## SiCl3N(CH3)2* on Si-terminated NiSi2(111)
optB88-vdW//rev-vdW-DF2 results
remark: the same calculation in rev-vdW-DF2 missed its lab check on binding energies
free energy of adsorption with harmonic vibrational contributions at 200 °C and 10 Pa: 0.60 eV
free energy of adsorption with harmonic vibrational contributions at 300 °C and 10 Pa: 0.87 eV
free energy of adsorption with harmonic vibrational contributions at 400 °C and 10 Pa: 1.13 eV